First-principles data

| Crystal | Symmetry | System | Method | Remark | Result |
|---|---|---|---|---|---|
| zinc-blende HgSe | - | Tl dopant on a Hg site, 1 out of 16 | DFT (PBEsol) | - | energy of substitution 0.30 eV |
| Hf<sub>3</sub>NbC<sub>2</sub>Si<sub>2</sub> | P3m1 | - | optB88-vdW | doubtful: it includes the strain energy of another functional's geometry | E<sub>f</sub> -0.82 eV per atom |
| Ga-Pt-Ag compound Ga<sub>3</sub>PtAg<sub>12</sub> | Im-3m | - | r2SCAN meta-GGA | - | density of states within about 0.4 eV of the Fermi energy 0.284 states/eV per atom; enthalpy of mixing ΔH<sub>mix</sub> from the Pm-3m end members PtAg<sub>3</sub> and GaAg<sub>3</sub> -9.160 meV per atom |
| Lu<sub>2</sub>Ge<sub>2</sub>O<sub>7</sub> | C2/m | (110) face, 10.7 Å thick layer | HSE06 hybrid DFT | - | computed minimum direct band gap 5.321 eV |
| BiRhBr<sub>6</sub> (bismuth rhodium bromide) | C2 | 2D form, thickness of 3 layers | r²SCAN+D3(BJ) | - | hole effective mass (harmonic mean over directions) 2.339 m0 |
| SrZnSbF | P4/nmm | neutral missing F atom, 32-atom host supercell | DFT (PBEsol) | doubtful: the moment doesn't fit the electron count, so bands are partly filled on this k-mesh | net μ<sub>spin</sub> per cell 0.778 Bohr magnetons; largest local magnetic moment (spin contribution) 0.028 Bohr magnetons |
| PbCd<sub>3</sub>Se<sub>2</sub>Te<sub>2</sub> | Amm2 | (010) face, 10.1 Å thick layer | DFT (PBEsol) | - | E<sub>vac</sub> − E<sub>VBM</sub> 5.16 eV |
| B<sub>2</sub>PSb | R3m | neutral missing Sb atom (site 1 of 2), 32-atom host supercell | r2SCAN meta-GGA | - | net μ<sub>spin</sub> per cell 1 Bohr magnetons; largest local magnetic moment (spin contribution) 0.371 Bohr magnetons |
| HfFeNiSi2 | I-4m2 | - | DFT (PBEsol) | - | density of states within about 0.4 eV of the Fermi energy 0.605 states/eV per atom |
| Mg-Y-Pt-Al compound MgYPt<sub>4</sub>Al<sub>2</sub> | R-3m | (11-20) face, 6.4 Å thick layer | r²SCAN+D3(BJ)-ATM | - | density of states within about 0.2 eV of the Fermi energy 0.521 states/eV per atom |
| Zr3As2 | Pnma | - | SevenNet-l3i5 (machine-learned potential) | - | E<sub>f</sub> -1.06 eV per atom |
| Al<sub>5</sub>PAsSb<sub>3</sub> | R3m | (11-20) face, 6.3 Å thick layer | HSE12 | - | E<sub>vac</sub> − E<sub>VBM</sub> 5.62 eV |
| Al<sub>2</sub>SiTe | I-42d | (110) face, 14.7 Å thick layer | HISS | - | computed minimum direct band gap 1.500 eV |
| KCuO2 | - | (100) film, about 9 Å thick | r2SCAN meta-GGA | - | computed minimum direct band gap 1.120 eV |
| Y<sub>4</sub>CNO<sub>2</sub> | I4/mmm | neutral missing N atom, 32-atom host supercell | DFT-LDA | - | density of states within about 0.4 eV of the Fermi energy 0.250 states/eV per atom |
| RbPO<sub>2</sub>H<sub>2</sub> | Pnma | - | B1WC | - | computed largest eigenvalue gap in the neighborhood of the Fermi level 6.580 eV; computed HOMO-LUMO gap 6.580 eV |
| Au4ZnHgGe2S8 | Pm | - | PET-OMAD-S (machine-learned potential) | doubtful: the cell and its end members may not have kept one structure | enthalpy of mixing ΔH<sub>mix</sub> from the Pmn21 end members Au<sub>2</sub>HgGeS<sub>4</sub> and Au<sub>2</sub>ZnGeS<sub>4</sub> 2.843 meV per atom |
| Ba5Ca | Amm2 | - | MACE-MPA-0 (machine-learned potential) | - | volume per atom 59.6 Å³/atom |
| CdZn<sub>7</sub>SeTe<sub>7</sub> | Pm | neutral native Zn interstitial, pure-element reservoirs, 32-atom supercell | SG4 | doubtful: it includes the strain energy of another functional's geometry | formation enthalpy 1.71 eV |
| Ti2MoGe2Si4 | C222 | - | r2SCAN meta-GGA | - | E<sub>f</sub> -0.42 eV per atom |
| Pd<sub>3</sub>Te (palladium telluride) | I-4 | - | DFT (PBEsol) | without LO-TO splitting | maximum zone-center phonon frequency (no LO-TO splitting) 195 1/cm |
| Ag-In-Bi compound Ag<sub>2</sub>In<sub>3</sub>Bi | Fmm2 | (110) face, 9.9 Å thick layer | DFT (PBEsol) | - | surface energy γ 0.59 J m⁻² |
| KHI<sub>2</sub> | I4/mcm | - | MACE-MPA-0 (machine-learned potential) | - | volume per atom 35.7 Å³/atom |
| SiS | Cmc2<sub>1</sub> | 2D form, thickness of 4 layers | rVV10 | - | cleavage energy E<sub>cl</sub> 0.34 J m⁻² |
| In<sub>4</sub>Ga<sub>3</sub>P<sub>6</sub>As | Imm2 | - | HSE06 hybrid DFT | - | computed largest eigenvalue gap in the neighborhood of the Fermi level 1.565 eV; computed HOMO-LUMO gap 1.565 eV |
| Zr<sub>2</sub>NbCN<sub>2</sub> | P-3m1 | (10-10) face, 11.1 Å thick layer | DFT (PBEsol) | - | density of states within about 0.2 eV of the Fermi energy 0.403 states/eV per atom |
| Rb<sub>2</sub>Na<sub>4</sub>AsP | Pmm2 | - | HLE16 | - | electron band mass 0.23 m0 |
| In2Al3P2As3 | Imm2 | neutral As-on-P antisite (next to 4 Al), 30-atom cell, from the pure elements | DFT-LDA | doubtful: it includes the strain energy of another functional's geometry | formation enthalpy 0.09 eV |
| PtGeSb | P2<sub>1</sub>/c | (001) face, 8.8 Å thick layer | DFT (PBEsol) | - | surface energy γ 0.99 J m⁻² |
| Nb-Pd compound Nb<sub>2</sub>Pd | P4/nmm | Hf dopant on a Nb site (next to 13 Nb and 1 Pd), 1 out of 16 | r²SCAN+SOC | doubtful: it includes the strain energy of another functional's geometry | energy of substitution 0.36 eV |
| InGa<sub>2</sub>AlS<sub>6</sub> (indium gallium aluminum sulfide) | C2/c | (001) face, 12.4 Å thick layer | SCAN+rVV10 | - | EA 4.72 eV |
| SrSi<sub>2</sub> (strontium silicide) | R-3m | Eu dopant on a Sr site, 1 out of 8 | HSE06 hybrid DFT | - | density of states within about 0.4 eV of the Fermi energy 0.121 states/eV per atom; spin polarization near the Fermi level 4.97 %; net μ<sub>spin</sub> per cell 7.033 Bohr magnetons; largest local magnetic moment (spin contribution) 6.962 Bohr magnetons |